DFT results

Bi$_2$Cu$_5$B$_4$O$_{14}$ (111) surface (P$\bar{1}$, triclinic), top layer O, then Bi by r²SCAN → outward relaxation of surface O atoms relative to the slab center 0.05 angstrom
Ba3NF3 (P21/m), (001) surface, ending in Ba over F by r²SCAN → outward relaxation of surface Ba atoms relative to the slab center -0.19 angstrom